Simulation summary

BaAuSi (P-6m2) | optPBE-vdW | calculated band gap 0.00 eV
YMnRuSi$_2$ (I$\bar{4}$m2, no. 119) | r2SCAN+rVV10 | cell volume per atom 16.2 Å³ per atom
Y2ZnAl (Imm2) | PET-OMAD-S (machine-learned potential) | minimum optical phonon frequency ω$_{min}$ at the Γ point (imaginary modes negative) 87.45 cm^-1
MgZr (P-3m1) | PBEsol | cell volume per atom 22.5 Å³ per atom
Mg2Zn3Se4Te (R3m) | r2SCAN+D3(BJ) | directionally averaged hole effective mass (harmonic mean) 0.465 m₀
ZnSiN$_2$ (R$\bar{3}$m, no. 166) | r2SCAN (remark: without LO-TO splitting) | highest phonon wavenumber at q = 0 (without LO–TO splitting) 752 cm^-1
ordered MoS$_{0.25}$Te$_{1.75}$ (P3m1, no. 156), under uniaxial strain of -3% in the [0001] direction, other dimensions fixed | r2SCAN+rVV10 | minimum optical phonon frequency ω$_{min}$ at the Γ point (imaginary modes negative) 19.53 cm^-1
Cu$_2$AlBSe$_4$ (I$\bar{4}$, no. 82), under uniaxial strain of +3% in the [001] direction, other dimensions fixed | r2SCAN | minimum optical phonon frequency ω$_{min}$ at the Γ point (imaginary modes negative) 71.91 cm^-1
ScNi$_2$Al (P6$_3$/mmc, no. 194) | HSE06 | calculated band gap 0.00 eV
ZrPtGa (P6$_3$/mmc, no. 194), +0.75% uniaxial deformation along [11$\bar{2}$0] | PET-MAD-S 1.6 (machine-learned potential) | strain energy per atom 0.507 meV/atom | uniaxial tensile stress (negative in compression) 1.264 GPa
LiGaSSe (I212121), -1% biaxial strain in the (010) plane | SevenNet-0 (machine-learned potential) | cell volume per atom 22.1 Å³ per atom
BaPtZnIn (R3m, no. 160) | MS-B86bl (remark: doubtful: it includes the strain energy of another functional's geometry) | enthalpy of formation -0.55 eV per atom